First-principles data

| Compound | Symmetry | Theory | Remark | Calculated Eg [eV] |
|---|---|---|---|---|
| orthorhombic Al9Ir3Dy2 | Cmcm | r2SCAN meta-GGA | 4f levels left out | 0.00 |